HSE12 predicts that ordered Sn₀.₂Ge₀.₈Se₀.₄Te₀.₆(112̄0) surface (space group R3m) (slab thickness = 4.1 Å) has a conduction band minimum below the vacuum level of 3.7 eV.

SevenNet-0 (machine-learned potential) gives ordered NiSe₀.₅S₁.₅ (space group P3̄m1) (remark: doubtful: it includes the strain energy of another functional's geometry) an E_form of -0.2 eV/atom.

mBEEF gives GaCu₂Ca₂(100) surface (space group Immm) (slab thickness = 8.5 Å) a calculated bandgap of 0.0 eV.

r2SCAN meta-GGA gives a Li-for-Au substitution (LiAu) (next to 5 Au, 4 Ca and 1 Sc) in Au₄ScCa (space group P4/mmm) (on 1 of 16 sublattice sites) an electronic DOS in a window of about ±0.4 eV centered on the Fermi energy of 0.452 states/eV per atom.

r2SCAN meta-GGA predicts that La2AsTe (space group Pmmn) has an electronic DOS in a window of about ±0.4 eV centered on the Fermi energy of 0.433 states/eV per atom, a G_VRH of 35.13 GPa, a Hill Young's modulus EH of 88.74 GPa, a Poisson's ratio from the Hill-averaged bulk and shear moduli of 0.263, a longitudinal sound speed in the polycrystalline material of 4.187 km s⁻¹ and a transverse sound velocity vt of the polycrystalline aggregate of 2.375 km s⁻¹.

HSE06 hybrid DFT gives neutral interstitial H (Hᵢ) in SnSSe (space group R3m) (24-atom supercell, referenced to the pure elements) (remark: doubtful: it includes the strain energy of another functional's geometry) a formation energy E_f of 0.7 eV.

MS0 gives NiHf₂P(010) surface (space group P2₁/m) (slab thickness = 3.6 Å) an electronic DOS in a window of about ±0.2 eV centered on the Fermi energy of 1.018 states/eV per atom.

r2SCAN meta-GGA predicts that Ba5Bi2O2 (space group P4/mmm) has a lattice parameter a of 5.394 angstrom and a c-axis lattice parameter of 10.67 angstrom.

DFT (PBEsol) gives Zn₂MgO₃(112̄0) surface (space group P3̄m1) (slab thickness = 6.0 Å) an ionization potential (IP) of 5.0 eV.

DFT (PBEsol) gives Ni₂NbSi₂ (space group I4/mmm) a frequency of the lowest Γ-point optical mode (negative values denote imaginary frequencies) of 161.2 1/cm.

DFT (PBEsol) predicts that Ge substituting for Bi in Cs2LaBiSe4 (space group P2/m) (1 in 4) has a calculated width of the largest electronic gap close to EF of 1.227 eV and a calculated highest occupied to lowest unoccupied eigenvalue gap of 0.000 eV.

SOGGA gives RhLiS₂ (space group P3̄m1) a G_VRH of 42.69 GPa, a Hill Young's modulus EH of 108.2 GPa, an elastic stiffness coefficient c11 of 179.2 GPa, an elastic stiffness coefficient c12 of 66.25 GPa, an elastic stiffness coefficient c13 of 42.98 GPa and an elastic stiffness coefficient c33 of 87.94 GPa.